Mg6SSe2Te3 (Pm)
functional: r2SCAN+D3(BJ)-ATM
ε_∞ (isotropic average): 4.627
long-wavelength index of refraction (isotropic average): 2.151

Al2SrO4 (C2), +1.5% biaxial strain in the (010) plane, other dimensions held
functional: r2SCAN+D4
ε_∞ (isotropic average): 2.732
long-wavelength index of refraction (isotropic average): 1.653
experiment: unstrained Al2SrO4 (P21): refractive index = 1.649 (at 589 nm, least principal value)

CaRbCsCl4 (I4mm), +2.4% biaxial strain in the (001) plane
functional: r2SCAN meta-GGA
ε_∞ (isotropic average): 2.369
long-wavelength index of refraction (isotropic average): 1.539
birefringence (n_e − n_o): 0.005

MoBa3O6 (C2/m), -0.75% biaxial strain in the (001) plane
functional: AK13
ε_∞ (isotropic average): 4.274
long-wavelength index of refraction (isotropic average): 2.067

Bi2GaInMg4N8 (Pm)
functional: r2SCAN meta-GGA
remark: doubtful
ε_∞ (isotropic average): 6.927
long-wavelength index of refraction (isotropic average): 2.632

Cd2GeSe4 (I-42m)
functional: r2SCAN+D3(BJ)-ATM
ε_∞ (isotropic average): 6.142
long-wavelength index of refraction (isotropic average): 2.478

wurtzite-derived BeSiN2
functional: r2SCAN+D3(BJ)-ATM
ε_∞ (isotropic average): 4.271
long-wavelength index of refraction (isotropic average): 2.067

Al2GaInP3Sb (Cm)
functional: DFT (PBEsol)
remark: doubtful
ε_∞ (isotropic average): 10.90
long-wavelength index of refraction (isotropic average): 3.302

HgGa2S2Se2 (C2)
functional: DFT (PBEsol)
remark: doubtful
ε_∞ (isotropic average): 7.936
long-wavelength index of refraction (isotropic average): 2.817

SnTlAgCl5F (P1)
functional: DFT (PBEsol)
ε_∞ (isotropic average): 3.533
long-wavelength index of refraction (isotropic average): 1.880

Ca6SnS8 (Fm-3m)
functional: DFT (PBEsol)
remark: doubtful
ε_∞ (isotropic average): 5.308
long-wavelength index of refraction (isotropic average): 2.304

La3O4Br (P4/mmm), on the lattice of Ac3O4Br
functional: r2SCAN+D4
ε_∞ (isotropic average): 3.853
long-wavelength index of refraction (isotropic average): 1.963
birefringence (n_e − n_o): -0.177

PbCaF6 (R-3)
functional: PBEsol+D3(BJ)
ε_∞ (isotropic average): 2.952
long-wavelength index of refraction (isotropic average): 1.718
birefringence (n_e − n_o): 0.106

Sr2SiGeO6 (P21)
functional: DFT (PBEsol)
ε_∞ (isotropic average): 3.124
long-wavelength index of refraction (isotropic average): 1.768

Al2Ca2Se5 (Ima2)
functional: DFT (PBEsol)
remark: doubtful
ε_∞ (isotropic average): 7.097
long-wavelength index of refraction (isotropic average): 2.664

Ag2Na2Cl3Br (P4/mmm)
functional: r2SCAN meta-GGA
ε_∞ (isotropic average): 3.553
long-wavelength index of refraction (isotropic average): 1.885